Computed values

Q: What does HISS+SOC give for a thin (0001)-oriented layer of calcium metal (Ca) (roughly 13 angstroms thick)?
A: The calculated bandgap is 0.00 eV.

Task: estimate the r2SCAN result for Cu$_{Co}$ in CoAgAl$_2$ (I-4m2) (sublattice concentration 1/9) (remark: doubtful: it includes the strain energy of another functional's geometry).
Answer: substitution energy E$_{sub}$ -0.07 eV

Task: estimate the r2SCAN result for Cd$_{Nb}$ in fergusonite lanthanum orthoniobate (sublattice concentration 1/4) (remark: doubtful: it includes the strain energy of another functional's geometry).
Answer: substitution energy E$_{sub}$ 12.43 eV

Task: estimate the HSE06 result for the (10-10) surface of CoPtCu4 (P-3m1) (9.0 Å film).
Answer: density of states within about 0.2 eV of the Fermi energy 0.265 states/eV per atom, electron spin polarization in an energy window around E$_F$ -3.82 % and largest atomic spin magnetic moment 2.170 Bohr magnetons

Q: What does PBEsol give for Pb substituting for In in In2Si2O7 (Fd-3m) (1 in 8) (remark: doubtful)?
A: The net μ$_{spin}$ per cell is 0.104 Bohr magnetons and the largest atomic spin magnetic moment is 0.022 Bohr magnetons.

Task: estimate the TM result for a ZrAuIn(11-20) slab (P6$_3$mc) (11.4 Å thick film).
Answer: E$_{vac}$ − E$_F$ 4.43 eV

Q: What does PBEsol give for Zr$_4$Ir$_4$SiGe$_3$ (Pm)?
A: The E$_{form}$ is -1.00 eV/atom.

Task: estimate the r2SCAN+SOC result for a Mg$_2$La$_3$In(110) slab (P4/mmm) (13.8 Å thick film).
Answer: density of states within about 0.2 eV of the Fermi energy 0.965 states/eV per atom